According to GW (G0W0 from r²SCAN), chalcopyrite CdP2Si (start: r²SCAN) has a calculated band gap of 2.12 eV. As measured, it has a band gap of 2.2 eV (chalcopyrite, 298 K). At the r²SCANh level, Rh2Ge (Pnma) shows a calculated band gap of 0.00 eV. At the HSE06 level, Lu16O64TaV15 (I-4m2, tetragonal) shows a calculated band gap of 4.53 eV. According to HSE06 with spin-orbit coupling, CdO3S (P21/c, monoclinic) has a calculated band gap of 4.92 eV.